Computed values

Crystal, System, Theory, Remark, Result
F-terminated Si(100)-(2×1) (one F per dimer atom), "etch step (*Si)2(*SiF)SiF + CF2(g) → (*Si)(*SiF)SiF-CF2-*Si (CF2 inserting into the Si-Si back bond), computational cell spanning 1.18 nm² in the surface plane", transition-state theory on RPBE//r2SCAN+rVV10, r2SCAN+rVV10 missed its lab check on barriers; a barrierless path may exist; a lower path may exist, decadic logarithm of the barrier-crossing frequency per vacant site in s⁻¹ from the gas at 1 Torr and 25 °C -12.4; decadic logarithm of the barrier-crossing frequency per vacant site in s⁻¹ from the gas at 1 Torr and 250 °C -6.7; decadic logarithm of the barrier-crossing frequency per vacant site in s⁻¹ from the gas at 1 Torr and 600 °C -3.6
(101)-oriented alpha-cristobalite SiO2 with a silanol number of 4.9 OH/nm2 (all single silanols), "reaction Ge-O-H* + AlMe3 → Ge-O-AlMe2* + CH4 (next cycle's ligand exchange; following O-H* + GeCl4 → O-GeCl3* + HCl and then O-GeCl3* + H2O → O-GeCl2(OH)* + HCl and then O-GeCl2(OH)* + H2O → O-GeCl(OH)2* + HCl and then O-GeCl(OH)2* + H2O → O-Ge(OH)3* + HCl; the grafted Ge is bonded to one O of the surface), calculated in a cell of 1.63 square nanometers", transition-state theory on RPBE//r2SCAN+rVV10, r2SCAN+rVV10 missed its lab check on barriers, log10 of the number of barrier crossings per second per free site from the gas at 1 Torr and 400 °C -1.4; base-10 logarithm of the forward reaction rate constant (s⁻¹) from the adsorbed complex at 100 °C 7.2; base-10 logarithm of the forward reaction rate constant (s⁻¹) from the adsorbed complex at 200 °C 8.4; base-10 logarithm of the forward reaction rate constant (s⁻¹) from the adsorbed complex at 300 °C 9.3; base-10 logarithm of the forward reaction rate constant (s⁻¹) from the adsorbed complex at 400 °C 9.9
β-Si3N4 (0001) slab with 6.0 surface NH2 and 6.0 surface NH per square nanometer, "etch step (*N)2Si(OH)2 + H3PO4(g) → (*N)Si(OH)2(OPO(OH)2)···*NH (H3PO4 adding across the Si-N back bond; once the site has reacted with 1 H2O; the site also has a dative bond to *NH2), simulation cell with a 1.50 nm² cross-section parallel to the surface", transition-state theory on RPBE//r2SCAN+rVV10, r2SCAN+rVV10 missed its lab check on barriers; a higher saddle may lie on the way, "common logarithm of the reaction frequency per free site in s⁻¹ at 600 °C, gas supplied at 1 Torr -0.6; log10 of the surface reaction rate constant in s⁻¹ at 25 °C, from the adsorbed state -1.1; log10 of the surface reaction rate constant in s⁻¹ at 250 °C, from the adsorbed state 5.3; log10 of the surface reaction rate constant in s⁻¹ at 600 °C, from the adsorbed state 8.7"
Cl/Si0.5Ge0.5(100)-(2×1) at a coverage of one Cl on each dimer atom, "etch step (*Ge)2SiCl2 + H(g) → (*Ge)SiHCl2 + *Ge• (H• breaking the Si-Ge back bond, from the Si side; once the site has reacted with 1 Cl2), site with one Si having initial d(Si–Cl) = 2.03, 2.09 Å and d(Si–Ge) = 2.37, 2.43 Å, breaking the 2.43 Å bond, cell area 1.22 nm²", transition-state theory on rev-vdW-DF2//r2SCAN+rVV10, "r2SCAN+rVV10 missed its lab check on barriers; a lower path may exist; for an etchant aimed at that atom, though a free one may go elsewhere; includes the strain of a crowded layer; one random arrangement of the alloy; semilocal DFT tends to lower or remove radicals' barriers; the saddle may be that of another motion", decadic logarithm of the barrier-crossing frequency per vacant site in s⁻¹ from the gas at 1 Torr and 25 °C 5.2; decadic logarithm of the barrier-crossing frequency per vacant site in s⁻¹ from the gas at 1 Torr and 250 °C 5.2; decadic logarithm of the barrier-crossing frequency per vacant site in s⁻¹ from the gas at 1 Torr and 600 °C 5.2
pristine bixbyite In2O3(111) surface, "ligand transfer O* + PCl3 → O-PCl2* + Cl*, which hands Cl to a top In atom (originally bonded to 5 O), simulation cell with a 1.78 nm² cross-section parallel to the surface", transition-state theory on rev-vdW-DF2//r2SCAN+rVV10, not checked against measurements; a barrierless path may exist; the barrier may be largely the molecule's release from another site; the ligand ends on another atom, "common logarithm of the reaction frequency per free site in s⁻¹ at 150 °C, gas supplied at 1 Torr -0.1; common logarithm of the reaction frequency per free site in s⁻¹ at 250 °C, gas supplied at 1 Torr 0.2; common logarithm of the reaction frequency per free site in s⁻¹ at 350 °C, gas supplied at 1 Torr 0.5; log10 of the surface reaction rate constant in s⁻¹ at 150 °C, from the adsorbed state 4.6; log10 of the surface reaction rate constant in s⁻¹ at 250 °C, from the adsorbed state 6.2; log10 of the surface reaction rate constant in s⁻¹ at 350 °C, from the adsorbed state 7.2"
hydrogen-terminated Ge(001)-2×1 surface, "reaction SiH2Cl2(g) + H* → SiHCl2* + H2(g) (exchange with a surface group; the two bonds swap partners) at a surface Sn atom next to Ge, cell cross-section 2.56 nm² parallel to the surface", transition-state theory on HSE06-D3(BJ)//r2SCAN+rVV10, not checked against measurements; a lower path may exist, "log10 of the number of barrier crossings per second per free site from the gas at 1 Torr, 300 °C -13.5; log10 of the number of barrier crossings per second per free site from the gas at 1 Torr, 400 °C -11.2; log10 of the number of barrier crossings per second per free site from the gas at 1 Torr, 500 °C -9.5; log10 of the surface reaction rate constant in s⁻¹, starting from the adsorbed state, at 300 °C -5.7; log10 of the surface reaction rate constant in s⁻¹, starting from the adsorbed state, at 400 °C -3.0; log10 of the surface reaction rate constant in s⁻¹, starting from the adsorbed state, at 500 °C -1.0"
clean α-Al2O3(0001), "etch step NF3(g) → F (on 1 Al) + NF2 (on 1 O), with the surface's O-Al and O-Al formed (NF3 breaking its N-F bond), simulation cell with a 1.37 nm² cross-section parallel to the surface", transition-state theory on r2SCAN+rVV10, not checked against measurements; a lower path may exist, "common logarithm of the reaction frequency per free site in s⁻¹ at 250 °C, gas supplied at 1 Torr 4.1; common logarithm of the reaction frequency per free site in s⁻¹ at 600 °C, gas supplied at 1 Torr 3.5; log10 of the surface reaction rate constant in s⁻¹ at 25 °C, from the adsorbed state 7.6; log10 of the surface reaction rate constant in s⁻¹ at 250 °C, from the adsorbed state 10.0; log10 of the surface reaction rate constant in s⁻¹ at 600 °C, from the adsorbed state 11.4"
bare InAs(001)-β2(2×4), "reaction AsH3(g) → AsH2* + H* (dissociative adsorption; AsH2 goes to the In atom and H to the As atom) at a threefold atom at the trench's edge and the dimer atom that it bears (bare In and bare As), cell cross-section 2.96 nm² parallel to the surface", transition-state theory on HSE06-D3(BJ)//r2SCAN+rVV10, r2SCAN+rVV10 missed its lab check on barriers, "log10 of the number of barrier crossings per second per free site from the gas at 1 Torr, 400 °C -0.2; log10 of the number of barrier crossings per second per free site from the gas at 1 Torr, 550 °C 0.4; log10 of the number of barrier crossings per second per free site from the gas at 1 Torr, 700 °C 0.8; log10 of the surface reaction rate constant in s⁻¹, starting from the adsorbed state, at 400 °C 4.5; log10 of the surface reaction rate constant in s⁻¹, starting from the adsorbed state, at 550 °C 5.9; log10 of the surface reaction rate constant in s⁻¹, starting from the adsorbed state, at 700 °C 6.8"
"Re (0001) surface, no adsorbates", "etch step CH3F(g) → CH3 (on 3 Re) + F (on 3 Re) (CH3F breaking its C-F bond), simulation cell with a 1.05 nm² cross-section parallel to the surface", transition-state theory on rev-vdW-DF2//r2SCAN+rVV10, not checked against measurements, "common logarithm of the reaction frequency per free site in s⁻¹ at 25 °C, gas supplied at 1 Torr -10.3; common logarithm of the reaction frequency per free site in s⁻¹ at 250 °C, gas supplied at 1 Torr -4.2; common logarithm of the reaction frequency per free site in s⁻¹ at 600 °C, gas supplied at 1 Torr -0.7; log10 of the surface reaction rate constant in s⁻¹ at 25 °C, from the adsorbed state -3.9; log10 of the surface reaction rate constant in s⁻¹ at 250 °C, from the adsorbed state 3.7; log10 of the surface reaction rate constant in s⁻¹ at 600 °C, from the adsorbed state 7.8"
otherwise bare AlN(10-10), "reaction Ga(CH3)3(g) + NH2* → NH(Ga(CH3)2)* + CH4(g) (exchange with a surface group; the two bonds swap partners) at a surface Al atom, neighbouring N atom carrying H, lateral cell area 1.23 nm²", transition-state theory on rev-vdW-DF2//r2SCAN+rVV10, not checked against measurements; other bonds change too; the reference surface relaxed to a lower form; the surface rearranged as it relaxed, "log10 of the number of barrier crossings per second per free site from the gas at 1 Torr, 1100 °C 3.0; log10 of the number of barrier crossings per second per free site from the gas at 1 Torr, 1350 °C 2.6; log10 of the number of barrier crossings per second per free site from the gas at 1 Torr, 1600 °C 2.3"
fluorinated (-111) surface of monoclinic ZrO2 with 18.0 F atoms per nm², "ligand transfer F* + AlCl(CH3)2 → Cl* + AlF(CH3)2, which hands Cl to a top Zr atom (originally bonded to 5 F and 3 O; already with 1 Cl in place of as many F), simulation cell with a 1.33 nm² cross-section parallel to the surface", transition-state theory on rev-vdW-DF2//r2SCAN+rVV10, "r2SCAN+rVV10 missed its lab check on barriers; a lower path may exist; the products lie above the transition state; the starting surface has a lower form; the surface is metastable, as it has a lower form", "common logarithm of the reaction frequency per free site in s⁻¹ at 250 °C, gas supplied at 1 Torr 2.1; common logarithm of the reaction frequency per free site in s⁻¹ at 350 °C, gas supplied at 1 Torr 1.6; log10 of the surface reaction rate constant in s⁻¹ at 150 °C, from the adsorbed state 2.7; log10 of the surface reaction rate constant in s⁻¹ at 250 °C, from the adsorbed state 4.5; log10 of the surface reaction rate constant in s⁻¹ at 350 °C, from the adsorbed state 5.8"
otherwise bare AlSb(110), "reaction AsH3(g) + CH3* → AsH2* + CH4(g) (exchange with a surface group; the molecule's H atom bonds to the surface group's C atom, and the rest of the molecule stays on the surface) at a surface Al atom, neighbouring Sb atom carrying H, lateral cell area 1.61 nm²", transition-state theory on r2SCAN+rVV10, not checked against measurements, "log10 of the number of barrier crossings per second per free site from the gas at 1 Torr, 400 °C 0.4; log10 of the number of barrier crossings per second per free site from the gas at 1 Torr, 550 °C 0.6; log10 of the number of barrier crossings per second per free site from the gas at 1 Torr, 700 °C 0.8; log10 of the surface reaction rate constant in s⁻¹, starting from the adsorbed state, at 400 °C 4.7; log10 of the surface reaction rate constant in s⁻¹, starting from the adsorbed state, at 550 °C 5.9; log10 of the surface reaction rate constant in s⁻¹, starting from the adsorbed state, at 700 °C 6.8"
"Ge(110), with one H on each top Ge atom", "etch step (*Ge)(*GeH)2GeBr + HBr(g) → (*GeH)2GeBr2 + *GeH (HBr breaking the Ge-Ge back bond), 1.36 nm² cell", transition-state theory on rev-vdW-DF2//r2SCAN+rVV10, r2SCAN+rVV10 missed its lab check on barriers, "decadic logarithm of the barrier-crossing frequency per vacant site in s⁻¹ from the gas at 1 Torr and 25 °C -21.4; decadic logarithm of the barrier-crossing frequency per vacant site in s⁻¹ from the gas at 1 Torr and 250 °C -10.6; decadic logarithm of the barrier-crossing frequency per vacant site in s⁻¹ from the gas at 1 Torr and 600 °C -4.8; log10 k (k in s⁻¹, reaction from the adsorbed state, 25 °C) -15.3; log10 k (k in s⁻¹, reaction from the adsorbed state, 250 °C) -3.2"
"GaAs(110) passivated with OH on Ga and H on As, one on each top-layer atom", "reaction O-H* + ZnEt2 → O-ZnEt* + C2H6 (first ligand exchange), cell cross-section 1.35 nm² parallel to the surface", transition-state theory on r2SCAN+rVV10, this method missed its lab check on barriers, "log10 of the number of barrier crossings per second per free site from the gas at 1 Torr, 100 °C 2.0; log10 of the number of barrier crossings per second per free site from the gas at 1 Torr, 200 °C 1.4; log10 of the number of barrier crossings per second per free site from the gas at 1 Torr, 300 °C 1.0; log10 of the number of barrier crossings per second per free site from the gas at 1 Torr, 400 °C 0.8; log10 of the surface reaction rate constant in s⁻¹, starting from the adsorbed state, at 100 °C 3.9; log10 of the surface reaction rate constant in s⁻¹, starting from the adsorbed state, at 200 °C 5.7"
diamond (111) (H-terminated apart from the reacting site), "reaction H2O(g) → OH* + H* (dissociative adsorption) at two neighbouring top atoms (bare C and bare C), cell cross-section 0.88 nm² parallel to the surface", transition-state theory on RPBE//r2SCAN+rVV10, r2SCAN+rVV10 missed its lab check on barriers; a spin crossing wasn't calculated; a structure isn't fully relaxed; its electronic state is in doubt, "log10 of the number of barrier crossings per second per free site from the gas at 1 Torr, 700 °C 1.8; log10 of the number of barrier crossings per second per free site from the gas at 1 Torr, 900 °C 2.1; log10 of the number of barrier crossings per second per free site from the gas at 1 Torr, 1100 °C 2.4"
clean (110) face of GeO2 in the tetragonal rutile structure, "etch step CF4(g) → CF3 (on 1 O) + F (on 1 Ge) (CF4 breaking its C-F bond), computational cell spanning 1.07 nm² in the surface plane", transition-state theory on r2SCAN+rVV10, not checked against measurements; sensitive to the slab's thickness, "decadic logarithm of the barrier-crossing frequency per vacant site in s⁻¹ from the gas at 1 Torr and 25 °C -23.2; decadic logarithm of the barrier-crossing frequency per vacant site in s⁻¹ from the gas at 1 Torr and 250 °C -12.4; decadic logarithm of the barrier-crossing frequency per vacant site in s⁻¹ from the gas at 1 Torr and 600 °C -6.5; log10 k (k in s⁻¹, reaction from the adsorbed state, 25 °C) -19.6; log10 k (k in s⁻¹, reaction from the adsorbed state, 250 °C) -6.1; log10 k (k in s⁻¹, reaction from the adsorbed state, 600 °C) 1.1"